## strontium tellurate in I41/a, no. 88, (101)-oriented surface
r2SCAN results
surface energy σ: 0.7 J m⁻²

## NdMg2FeO6 in Pc, no. 7, (001)-oriented surface
r²SCAN+U results
remark: may be polar
surface energy σ: 1.3 J m⁻²

## Ca2AlVO5 in Ima2, no. 46, (011)-oriented surface
r2SCAN results
surface energy σ: 1.5 J m⁻²

## Cu13Ga2 in P-1, no. 2, (11-3)-oriented surface
r2SCAN results
surface energy σ: 1.4 J m⁻²

## Cs3NbCl8 in P63mc, no. 186, (0001)-oriented surface
r²SCAN+rVV10 results
remark: may be polar
surface energy σ: 0.2 J m⁻²

## KSnCl3 in Pm-3m, (100) surface
r²SCAN+rVV10 results
remark: perhaps lowered by a distortion
surface energy σ: 0.0 J m⁻²

## KCl5 in P-1, no. 2, (301)-oriented surface
r²SCAN+rVV10 results
surface energy σ: 0.2 J m⁻²

## PtCrSbO6 in P42nm, no. 102, (210)-oriented surface
r²SCAN+U results
remark: may be polar
surface energy σ: 1.6 J m⁻²

## P4Se5 in Pna21, no. 33, (203)-oriented surface
r²SCAN+D4 results
remark: perhaps lowered by a distortion
surface energy σ: 0.1 J m⁻²

## Ca2BiMnO6 in P-1, no. 2, (100)-oriented surface
r2SCAN results
surface energy σ: 0.8 J m⁻²

## Ca2Si5N8 in Cc, (11-2) surface
r2SCAN results
remark: may be polar
surface energy σ: 2.1 J m⁻²

## L12 FePd3, (111)-oriented surface
r2SCAN results
surface energy σ: 1.6 J m⁻²

## BaCaMgP2 in Cmc21, (011) surface
r²SCAN+rVV10 results
surface energy σ: 0.9 J m⁻²

## chalcopyrite MgSiP2 in I-42d, (110) surface
r2SCAN results
surface energy σ: 0.9 J m⁻²

## Sr2SnS5 in P21212, no. 18, (010)-oriented surface
r2SCAN results
remark: perhaps lowered by a distortion
surface energy σ: 0.6 J m⁻²

## scheelite-type strontium molybdate in I41/a, no. 88, (001)-oriented surface
r2SCAN results
surface energy σ: 0.5 J m⁻²

## lithium nitrate in R-3c, no. 167, (01-18)-oriented surface
r2SCAN results
surface energy σ: 0.3 J m⁻²

## Zn2Si2As3P in C2, no. 5, (11-1)-oriented surface
r2SCAN results
surface energy σ: 0.8 J m⁻²

## Mn2Pd3Sn in C2/m, (11-2) surface
r2SCAN results
surface energy σ: 1.3 J m⁻²

## LaNi4Si in Cmmm, no. 65, (010)-oriented surface, nonmagnetic calculation
r2SCAN results
surface energy σ: 1.7 J m⁻²

## palladium diphosphide in C2/c, no. 15, (111)-oriented surface
r2SCAN results
surface energy σ: 1.3 J m⁻²

## As2TeSe2 in C2/m, no. 12, (201)-oriented surface
r²SCAN+rVV10 results
surface energy σ: 0.2 J m⁻²

## CaAuSb in P63/mmc, no. 194, (10-11)-oriented surface
r²SCAN+rVV10 results
surface energy σ: 0.8 J m⁻²

## CaCuBi in F-43m, no. 216, (100)-oriented surface
r2SCAN results
surface energy σ: 0.7 J m⁻²

## CaB2C4 in Amm2, no. 38, (100)-oriented surface
r2SCAN results
surface energy σ: 1.3 J m⁻²

## Sr2CrO5 in C2/m, no. 12, (001)-oriented surface, nonmagnetic calculation
r²SCAN+U results
surface energy σ: 0.2 J m⁻²

## HfNb6Mo2 in C2/m, no. 12, (40-3)-oriented surface
r2SCAN results
surface energy σ: 2.4 J m⁻²

## TiSnSb in Fddd, no. 70, (001)-oriented surface
PBEsol results
surface energy σ: 1.1 J m⁻²

## FeCoB in Fmmm, (100) surface
r2SCAN results
surface energy σ: 2.7 J m⁻²

## X2-Lu2SiO5 in C2/c, (110) surface
r2SCAN results
surface energy σ: 1.4 J m⁻²

## LaTh3N4 in Cmmm, (010) surface
r²SCAN+rVV10 results
surface energy σ: 1.3 J m⁻²

## Mn2Pd3 in Cmcm, (131) surface
r2SCAN results
surface energy σ: 1.7 J m⁻²